r2SCAN+D3(BJ)-ATM predicts that monoclinic potassium lithium hafnium selenide (K2Li2HfSe4) (C2/m) (remark: doubtful) has an electron effective mass of 0.46 m_e.
rev-vdW-DF2 gives trigonal Al5 As1 In1 Sb5 (P3m1) an electron effective mass of 0.07 m_e.
r2SCAN meta-GGA predicts that tetragonal Mg2 Se2 Te1 Zn1 (I-4m2) has an electron effective mass of 0.19 m_e.
r2SCAN+D3(BJ)-ATM predicts that monoclinic Al1 As1 O4 (P2/c) has an electron effective mass of 0.38 m_e.
GGA-PBEsol predicts that monoclinic Ba1 Ca1 Ge1 S4 (P2_1/m) has an electron effective mass of 0.70 m_e.
r2SCAN meta-GGA predicts that GaSc4N5 (I-4) has an electron effective mass of 1.90 m_e.
r2SCAN+rVV10 gives triclinic Ag1 Cd1 Cu1 Ge1 S3 Se1 (P1) an electron effective mass of 0.11 m_e.
GGA-PBEsol gives triclinic Ag2 S1 Se3 Si1 Zn1 (P1) an electron effective mass of 0.13 m_e.